Simulation summary

formula	method	remark	reaction barrier measured from the adsorbed reactant [eV]
elementary step Co(PF3)4* + * → Co(PF3)3* + PF3* on Si-terminated CoSi2(111)	RPBE//rev-vdW-DF2	the surface itself rearranges; the saddle is mainly another motion than the bond's breaking	1.01